Simulation summary

wurtzite AlAs in P63mc (+1.2% biaxial strain in the (10-10) plane) was studied in PET-OMat-S (machine-learned potential), where its elastic strain energy equals 2.936 meV atom⁻¹ and its direction-averaged in-plane stress σip (positive for tension) equals 1.673 GPa.
Within PBEsol, silicon in C2/m (ε_[100] = +1.2%, uniaxial) is found to have an elastic strain energy of 1.050 meV atom⁻¹ and a uniaxial stress (tension positive) of 1.389 GPa.
Nb2YLaO8 in C2 (under +6.75% shear between [100] and [010]) was studied in PBE, where its elastic strain energy equals 5.706 meV atom⁻¹ and its shear component of the stress tensor equals 1.989 GPa.
zinc-blende gallium bismuthide in F-43m (ε_[001] = +0.8%, uniaxial) was studied in PBEsol, where its elastic strain energy equals 0.219 meV atom⁻¹ and its uniaxial stress (tension positive) equals 0.291 GPa.
Ni3Ru3Fe2 in Pmmm (ε_[010] = +1.2%, uniaxial) was studied in PET-OMat-S (machine-learned potential), where its elastic strain energy equals 0.858 meV atom⁻¹ and its uniaxial stress (tension positive) equals 1.933 GPa.
Within PBEsol, Al2GaSb3 in Imm2 (ε_[010] = +2.25%, uniaxial) is found to have an elastic strain energy of 3.400 meV atom⁻¹, a uniaxial stress (tension positive) of 1.670 GPa and a directional harmonic mean hole mass ⟨1/mh*⟩⁻¹ of 0.127 m0.
Within PBEsol, ScCu3In2O6 in C2/m (+1.5% uniaxial strain along [010], other dimensions held) is found to have an elastic strain energy of 1.557 meV atom⁻¹ and a uniaxial stress (tension positive) of 2.748 GPa.
Within PBEsol, Zn2CdO3 in Cm ((001) plane strained biaxially by +2.4%) is found to have an elastic strain energy of 8.158 meV atom⁻¹ and a direction-averaged in-plane stress σip (positive for tension) of 4.245 GPa.